Within r2SCAN+rVV10, a neutral C atom on Si's site in Si(001)-(2×1):H at an in-plane strain of +1.5% (2.44 nm² cell) (remark: this method missed its lab check) is found to have a segregation energy from the ninth to the top atomic layer, negative if favourable of -1.02 eV, a layer-9-to-layer-2 segregation energy, negative values favour segregation of -0.45 eV, an energy change on moving the atom from the ninth to the third layer, between dimer rows of 0.50 eV, a ΔE_seg (L9 → L3, sub-dimer-row site), <0 favourable of -0.62 eV, a segregation energy from the ninth to the fourth atomic layer (between the dimer rows), negative if favourable of 0.30 eV and an energy of the atom in the fourth layer under a dimer row relative to the ninth layer of -0.45 eV.
Within rev-vdW-DF2//r2SCAN+rVV10, a neutral Bi atom on Si's site in chlorine-covered silicon (001) 2×1 surface (2.36 nm² cell) (remark: r2SCAN+rVV10 missed its lab check) is found to have a segregation energy from the ninth to the top atomic layer, negative if favourable of -0.27 eV, a layer-9-to-layer-2 segregation energy, negative values favour segregation of -0.26 eV, an energy change on moving the atom from the ninth to the third layer, between dimer rows of -0.15 eV, a ΔE_seg (L9 → L3, sub-dimer-row site), <0 favourable of 0.01 eV, a segregation energy from the ninth to the fourth atomic layer (between the dimer rows), negative if favourable of -0.19 eV and an energy of the atom in the fourth layer under a dimer row relative to the ninth layer of 0.11 eV.
Within rev-vdW-DF2//r2SCAN+rVV10, a neutral Sn atom on Si's site in unpassivated, adsorbate-free Si(001) surface, 2×1 (2.36 nm² cell) (remark: r2SCAN+rVV10 missed its lab check) is found to have a segregation energy from the ninth to the top atomic layer, negative if favourable of -1.08 eV, a layer-9-to-layer-2 segregation energy, negative values favour segregation of -0.34 eV, an energy change on moving the atom from the ninth to the third layer, between dimer rows of -0.33 eV, a ΔE_seg (L9 → L3, sub-dimer-row site), <0 favourable of -0.15 eV, a segregation energy from the ninth to the fourth atomic layer (between the dimer rows), negative if favourable of -0.24 eV and an energy of the atom in the fourth layer under a dimer row relative to the ninth layer of 0.10 eV.
A neutral Ge atom on Si's site in chlorine-covered silicon (001) 2×1 surface (2.36 nm² cell) was studied in RPBE//r2SCAN+rVV10 (remark: r2SCAN+rVV10 missed its lab check), where its segregation energy from the ninth to the top atomic layer, negative if favourable equals 0.26 eV, its layer-9-to-layer-2 segregation energy, negative values favour segregation equals -0.03 eV, its energy change on moving the atom from the ninth to the third layer, between dimer rows equals -0.03 eV, its ΔE_seg (L9 → L3, sub-dimer-row site), <0 favourable equals 0.02 eV, its segregation energy from the ninth to the fourth atomic layer (between the dimer rows), negative if favourable equals -0.04 eV and its energy of the atom in the fourth layer under a dimer row relative to the ninth layer equals 0.04 eV.
A neutral As atom on Si's site in H-covered Si(001)-2×1, strained by +3.0% in its plane (2.51 nm² cell) was studied in r2SCAN+rVV10 (remark: this method missed its lab check), where its segregation energy from the ninth to the top atomic layer, negative if favourable equals 0.24 eV, its layer-9-to-layer-2 segregation energy, negative values favour segregation equals -0.06 eV, its energy change on moving the atom from the ninth to the third layer, between dimer rows equals 0.12 eV, its ΔE_seg (L9 → L3, sub-dimer-row site), <0 favourable equals -0.11 eV, its segregation energy from the ninth to the fourth atomic layer (between the dimer rows), negative if favourable equals 0.07 eV and its energy of the atom in the fourth layer under a dimer row relative to the ninth layer equals -0.05 eV.
A neutral Al atom on Si's site in clean Si(001)-2×1, calculated in a cell of four dimers (1.18 nm² cell) was studied in RPBE//r2SCAN+rVV10 (remark: r2SCAN+rVV10 missed its lab check; may include the trapping of the dopant's carrier), where its segregation energy from the ninth to the top atomic layer, negative if favourable equals -0.88 eV, its layer-9-to-layer-2 segregation energy, negative values favour segregation equals -0.32 eV, its energy change on moving the atom from the ninth to the third layer, between dimer rows equals -0.23 eV, its ΔE_seg (L9 → L3, sub-dimer-row site), <0 favourable equals -0.53 eV, its segregation energy from the ninth to the fourth atomic layer (between the dimer rows), negative if favourable equals -0.05 eV and its energy of the atom in the fourth layer under a dimer row relative to the ninth layer equals 0.21 eV.
A neutral C atom on Ge's site in clean Ge(001)-2x1 with its in-plane lattice constant changed by −3.0% (1.20 nm² cell) was studied in rev-vdW-DF2//r2SCAN+rVV10 (remark: r2SCAN+rVV10 missed its lab check), where its segregation energy from the ninth to the top atomic layer, negative if favourable equals 0.00 eV, its energy change on moving the atom from the ninth to the third layer, between dimer rows equals 0.13 eV, its ΔE_seg (L9 → L3, sub-dimer-row site), <0 favourable equals -0.60 eV, its segregation energy from the ninth to the fourth atomic layer (between the dimer rows), negative if favourable equals 0.13 eV, its energy of the atom in the fourth layer under a dimer row relative to the ninth layer equals -0.45 eV and its segregation energy to the 6th atomic layer from the 9th (negative = energetically favored) equals -0.10 eV.
Within rev-vdW-DF2//r2SCAN+rVV10, a neutral In atom on Si's site in Si(001)-(2×1):H at an in-plane strain of +3.0% (2.51 nm² cell) (remark: r2SCAN+rVV10 missed its lab check) is found to have a segregation energy from the ninth to the top atomic layer, negative if favourable of -0.01 eV, a layer-9-to-layer-2 segregation energy, negative values favour segregation of -0.15 eV, an energy change on moving the atom from the ninth to the third layer, between dimer rows of -0.34 eV, a ΔE_seg (L9 → L3, sub-dimer-row site), <0 favourable of 0.25 eV, a segregation energy from the ninth to the fourth atomic layer (between the dimer rows), negative if favourable of -0.19 eV and an energy of the atom in the fourth layer under a dimer row relative to the ninth layer of 0.21 eV.